DFT results

Ba₂NiIrO₆ (P6̄m2, hexagonal) by r2SCAN+U → elastic shear modulus 45 GPa, Young's modulus 115 GPa